Calculated properties

TiCu3 (space group P63/mmc)
functional: r²SCAN
modulus of rigidity (G): 34 GPa
E-modulus: 95 GPa

Sr₄Sb₂Te (space group #122)
functional: r2SCAN+rVV10
modulus of rigidity (G): 23 GPa
E-modulus: 57 GPa

K3Na2In4I9 (space group Immm)
functional: r2SCAN+rVV10
modulus of rigidity (G): 9 GPa
E-modulus: 22 GPa

Sr₂FeTiO₆ (space group #123)
functional: r2SCAN+U
modulus of rigidity (G): 112 GPa
E-modulus: 278 GPa

ordered Hf₀.₅Zr₀.₅N (space group #166)
functional: r²SCAN
modulus of rigidity (G): 161 GPa
E-modulus: 404 GPa

ScIr₃B (space group #221)
functional: r²SCAN
modulus of rigidity (G): 132 GPa
E-modulus: 338 GPa

KHg2 (space group P6/mmm)
functional: r²SCAN
modulus of rigidity (G): 7 GPa
E-modulus: 18 GPa

RbSbTe2 (space group R-3m)
functional: r2SCAN+rVV10
modulus of rigidity (G): 17 GPa
E-modulus: 44 GPa

Sr5CuIr4O18 (space group P1)
functional: r²SCAN
modulus of rigidity (G): 32 GPa
E-modulus: 84 GPa

Zr₅Ga₃ (space group #193)
functional: r²SCAN
modulus of rigidity (G): 72 GPa
E-modulus: 179 GPa

Sc₆Al₂N (space group #225)
functional: r²SCAN
modulus of rigidity (G): 54 GPa
E-modulus: 134 GPa

PdPt₃Sn₄S₄ (space group #2)
functional: r2SCAN+rVV10
modulus of rigidity (G): 59 GPa
E-modulus: 154 GPa

chalcopyrite ZnSnN2 (space group I-42d)
functional: r²SCAN
modulus of rigidity (G): 69 GPa
E-modulus: 179 GPa

tetragonal Cu₃SnS₄
functional: r²SCAN
modulus of rigidity (G): 29 GPa
E-modulus: 78 GPa

Mg₂InIrTeO₈ (space group #5)
functional: r²SCAN
modulus of rigidity (G): 58 GPa
E-modulus: 150 GPa

Zr4C3O (space group Pm-3m)
functional: r²SCAN
modulus of rigidity (G): 173 GPa
E-modulus: 416 GPa